α-cristobalite SiO2(101) surface with 4.9 single silanol groups per nm², C atom (in a molecule with no bond to the surface; bonded to 3 H and C; C-C 1.51 Å; one of 3 alike) of intact adsorbed Zr(NEtMe)4, coverage = 0.61/nm2
functional: r²SCAN ΔSCF on r²SCAN+rVV10 geometries
remark: not checked against measurements; at best metastable, as a reacted form is lower
C 1s CLS referenced to C bonded to 3 H and C in the free Zr(NEtMe)4 molecule: -0.18 eV
initial-state part of the C 1s shift (relative to C bonded to 3 H and C in gaseous Zr(NEtMe)4): 0.57 eV
final-state (screening) part of the C 1s shift (relative to C bonded to 3 H and C in gaseous Zr(NEtMe)4): -0.75 eV